Calculated properties

an antiparallel bilayer of HfS2 sliding from AbC AcB to AbC BaC stacking, at +4% biaxial strain, sites lettered from the bottom, anions in capitals
functional: r2SCAN+rVV10
remark: not checked against measurements
EDW (shear wall, FK model): 0.667 eV/nm
tensile domain wall energy γDW from the Frenkel-Kontorova model: 0.998 eV/nm
tensile DW width (FK model): 7.02 nm

bilayer α-In2Se3 with oppositely polarized layers (tetrahedral sides inward) sliding from AcBbA BcCaB into AcBbA CaAbC registry, with +4% biaxial strain applied, stacking notation starts at the bottom, capitals mark anions
functional: rev-vdW-DF2
remark: not checked against measurements; sensitive to the choice of valence shells
EDW (shear wall, FK model): 0.639 eV/nm
tensile domain wall energy γDW from the Frenkel-Kontorova model: 1.141 eV/nm
tensile DW width (FK model): 5.05 nm

a parallel bilayer of BN sliding from Ab Bc to Ab Ca stacking, under a vertical pressure of 2 GPa, sites lettered from the bottom, anions in capitals
functional: r2SCAN+rVV10
remark: not checked against measurements
EDW (shear wall, FK model): 0.936 eV/nm
tensile domain wall energy γDW from the Frenkel-Kontorova model: 1.491 eV/nm
tensile DW width (FK model): 8.74 nm

an antiparallel bilayer of PtSe2 sliding from AbC AcB to AbC BaC stacking, under a vertical pressure of 4 GPa, sites lettered from the bottom, anions in capitals
functional: r2SCAN+rVV10
remark: not checked against measurements
EDW (shear wall, FK model): 1.373 eV/nm
tensile domain wall energy γDW from the Frenkel-Kontorova model: 2.288 eV/nm
tensile DW width (FK model): 3.34 nm

bilayer of α-In2Se3-type Ga2Se3 (fourfold side down) on α-In2Se3-type Ga2Se3 (fourfold side up) sliding from AcBbA BcCaB to AcBbA CaAbC stacking, registry given bottom first, anions in caps
functional: DFT (LDA)
remark: not checked against measurements
EDW (shear wall, FK model): 0.686 eV/nm
tensile domain wall energy γDW from the Frenkel-Kontorova model: 1.249 eV/nm
tensile DW width (FK model): 7.33 nm